Q: What does PET-OMat-S (machine-learned potential) give for ordered Ta$_{0.5}$Nb$_{0.5}$Zn (P4/mmm)?
A: The ΔH$_{f}$ is -0.04 eV/atom.

Q: What does PBEsol give for BBaLaS$_{4}$ (C2/m)?
A: The ΔH$_{f}$ is -1.62 eV/atom.

Task: estimate the PET-MAD-S 1.6 (machine-learned potential) result for Al$_{2}$Hf$_{3}$Li (P4/mmm).
Answer: ΔH$_{f}$ -0.13 eV/atom

Q: What does PET-OMAD-S (machine-learned potential) give for BrClILi$_{3}$ (Cc)?
A: The ΔH$_{f}$ is -1.60 eV/atom.